Computed values

PBEsol on rescaled r2SCAN geometries gives hydrogen trapped by the scandium vacancy in cubic scandium trialuminide (space group No. 221) (remark: not checked against measurements) a log10 of the vacancies per host atom needed to trap half of the H (100 °C) of -3.4, a log10 of the vacancies per host atom needed to trap half of the H (400 °C) of -2.2 and a log10 of the vacancies per host atom needed to trap half of the H (800 °C) of -1.7.
RPBE on rescaled r2SCAN geometries predicts that hydrogen trapped by the hafnium vacancy in cubic hafnium carbide (space group No. 225) (remark: not checked against measurements; the lone vacancy reconstructs, with host C displaced off the lattice sites) has a log10 of the vacancies per host atom needed to trap half of the H (100 °C) of -27.2, a log10 of the vacancies per host atom needed to trap half of the H (400 °C) of -15.0 and a log10 of the vacancies per host atom needed to trap half of the H (800 °C) of -9.4.
RPBE on rescaled r2SCAN geometries gives hydrogen trapped by the silicon vacancy in hexagonal vanadium disilicide (space group No. 180) (remark: not checked against measurements) a log10 of the vacancies per host atom needed to trap half of the H (100 °C) of -13.9, a log10 of the vacancies per host atom needed to trap half of the H (400 °C) of -8.0 and a log10 of the vacancies per host atom needed to trap half of the H (800 °C) of -5.3.
r²SCAN predicts that hydrogen trapped by the titanium vacancy in cubic RuTi (space group No. 221) (remark: not checked against measurements; it has a very soft mode at the vacancy, so its vibrations are rough) has a log10 of the vacancies per host atom needed to trap half of the H (100 °C) of -13.9, a log10 of the vacancies per host atom needed to trap half of the H (400 °C) of -8.0 and a log10 of the vacancies per host atom needed to trap half of the H (800 °C) of -5.3.
RPBE on rescaled r2SCAN geometries gives H bound to a monovacancy in cubic platinum (space group No. 225) (remark: not checked against measurements; run without spin, though r2SCAN would give the crystal moments) a log10 of the vacancies per host atom needed to trap half of the H (100 °C) of -6.8, a log10 of the vacancies per host atom needed to trap half of the H (400 °C) of -3.7 and a log10 of the vacancies per host atom needed to trap half of the H (800 °C) of -2.3.
r2SCAN+rVV10 on rescaled r2SCAN geometries predicts that hydrogen trapped by the aluminum vacancy in cubic rhodium aluminide (space group No. 221) (remark: not checked against measurements) has a log10 of the vacancies per host atom needed to trap half of the H (100 °C) of -14.8, a log10 of the vacancies per host atom needed to trap half of the H (400 °C) of -8.6 and a log10 of the vacancies per host atom needed to trap half of the H (800 °C) of -5.7.
PBEsol on rescaled r2SCAN geometries predicts that H trapped at a vacancy of Si in TiSi2 (space group Fddd) (remark: not checked against measurements) has a log10 of the vacancies per host atom needed to trap half of the H (100 °C) of -10.6, a log10 of the vacancies per host atom needed to trap half of the H (400 °C) of -6.0 and a log10 of the vacancies per host atom needed to trap half of the H (800 °C) of -3.8.
PBEsol on rescaled r2SCAN geometries gives H bound to a monovacancy in hexagonal rhenium (space group No. 194) (remark: not checked against measurements) a log10 of the vacancies per host atom needed to trap half of the H (100 °C) of -5.3, a log10 of the vacancies per host atom needed to trap half of the H (400 °C) of -3.0 and a log10 of the vacancies per host atom needed to trap half of the H (800 °C) of -1.9.
r2SCAN+rVV10 on rescaled r2SCAN geometries predicts that hydrogen trapped by the molybdenum vacancy in cubic Mo<sub>3</sub>Al (space group No. 223) (remark: not checked against measurements) has a log10 of the vacancies per host atom needed to trap half of the H (100 °C) of -12.4, a log10 of the vacancies per host atom needed to trap half of the H (400 °C) of -6.9 and a log10 of the vacancies per host atom needed to trap half of the H (800 °C) of -4.4.
RPBE on rescaled r2SCAN geometries predicts that H bound to a monovacancy in cubic gold (space group No. 225) (remark: not checked against measurements) has a log10 of the vacancies per host atom needed to trap half of the H (100 °C) of -4.4, a log10 of the vacancies per host atom needed to trap half of the H (400 °C) of -2.4 and a log10 of the vacancies per host atom needed to trap half of the H (800 °C) of -1.5.
r2SCAN+rVV10 on rescaled r2SCAN geometries gives hydrogen trapped by the tantalum vacancy in trigonal ditantalum nitride (space group No. 162) (remark: not checked against measurements) a log10 of the vacancies per host atom needed to trap half of the H (100 °C) of -9.6, a log10 of the vacancies per host atom needed to trap half of the H (400 °C) of -5.4 and a log10 of the vacancies per host atom needed to trap half of the H (800 °C) of -3.3.
r2SCAN+rVV10 on rescaled r2SCAN geometries predicts that hydrogen trapped by the oxygen vacancy in tetragonal iridium oxide (space group No. 136) (remark: not checked against measurements) has a log10 of the vacancies per host atom needed to trap half of the H (100 °C) of -13.3, a log10 of the vacancies per host atom needed to trap half of the H (400 °C) of -7.4 and a log10 of the vacancies per host atom needed to trap half of the H (800 °C) of -4.8.
r²SCAN gives H trapped at a vacancy of Si in IrSi (space group Pnma) (remark: not checked against measurements) a log10 of the vacancies per host atom needed to trap half of the H (100 °C) of -15.3, a log10 of the vacancies per host atom needed to trap half of the H (400 °C) of -8.4 and a log10 of the vacancies per host atom needed to trap half of the H (800 °C) of -5.1.
RPBE on rescaled r2SCAN geometries gives hydrogen trapped by the tungsten vacancy in cubic tungsten mononitride (space group No. 221) (remark: not checked against measurements) a log10 of the vacancies per host atom needed to trap half of the H (100 °C) of -9.5, a log10 of the vacancies per host atom needed to trap half of the H (400 °C) of -5.9 and a log10 of the vacancies per host atom needed to trap half of the H (800 °C) of -4.2.
RPBE on rescaled r2SCAN geometries gives hydrogen trapped by the molybdenum vacancy in hexagonal molybdenum phosphide (space group No. 187) (remark: not checked against measurements) a log10 of the vacancies per host atom needed to trap half of the H (100 °C) of -7.6, a log10 of the vacancies per host atom needed to trap half of the H (400 °C) of -4.6 and a log10 of the vacancies per host atom needed to trap half of the H (800 °C) of -3.2.